DD-PBE0 + transition-state theory with r2SCAN prefactors gives O vacancy in low-density a-InGaZnO4 (density 5.24 g/cm³) (sample average) (remark: a learned potential made the glass; not checked against measurements) a log₁₀ D_q (cm² s⁻¹), q = +2, at 100 °C of -24.2, a log₁₀ D_q (cm² s⁻¹), q = +2, at 200 °C of -19.2, a log₁₀ D_q (cm² s⁻¹), q = +2, at 300 °C of -16.0 and a log₁₀ D_q (cm² s⁻¹), q = +2, at 400 °C of -13.8.